Simulation summary

formula  space group  functional  remark  formation energy per atom [eV/atom]
tetragonal Pb<sub>2</sub>CaSbBr<sub>2</sub>Cl  #123  PET-OMAD-S (machine-learned potential)  -  -0.99
Sb3PS2Se4  Cm  HSE06+D3(BJ)  -  -0.19
Sc4Al2CN  P-3m1  r²SCAN  -  -0.91
ZnHg2SSe2  Cmc21  GGA-PBEsol  -  -0.37
Cu4TaNb3O12  C2  GGA-PBEsol  -  -2.01
tetragonal Sc<sub>3</sub>RuAg<sub>2</sub>  #123  WC  -  -0.45
tetragonal YScSb  #129  MACE-MPA-0 (machine-learned potential)  -  -0.88
orthorhombic CsRbAgSb  #40  vdW-DF3-opt2  -  -0.42
BeZnTe2  P-4m2  r²SCAN+D4  doubtful: it includes the strain energy of another functional's geometry  -0.50
trigonal SrCu<sub>2</sub>F<sub>6</sub>  #162  r²SCAN+rVV10  -  -2.57
trigonal Y<sub>2</sub>In<sub>3</sub>Ga<sub>3</sub>N<sub>8</sub>  #156  PET-MAD-S 1.6 (machine-learned potential)  -  -0.62
tetragonal MoAlN<sub>2</sub>  #141  HSE  -  -0.56
Ag2CdGeS2Se2  C2  r²SCAN  -  -0.41
orthorhombic Au<sub>3</sub>Ag  #65  GGA-PBEsol  -  -0.04
orthorhombic TiTaCu<sub>2</sub>  #47  GGA-PBEsol  -  0.04
In4AuSb2As3  Imm2  r²SCAN  -  -0.17
orthorhombic BeGePAs  #24  GGA-PBEsol  -  -0.21
trigonal Cd<sub>5</sub>HgSTe<sub>5</sub>  #156  r²SCAN  -  -0.52
Hf2S3Se  Pm  r²SCAN+rVV10  -  -1.80
Ga2Ge2O7  C2/m  GGA-PBEsol  -  -1.75
orthorhombic strontium orthogermanate  #70  r²SCAN  -  -2.73
tetragonal HfZrRu<sub>2</sub>Sb<sub>2</sub>  #115  vdW-DF3-opt1  -  -0.53
BaSrNi2Si2  Imma  BEEF-vdW  -  -0.47
tetragonal RuRh<sub>4</sub>Ga<sub>5</sub>  #123  r²SCAN  -  -0.67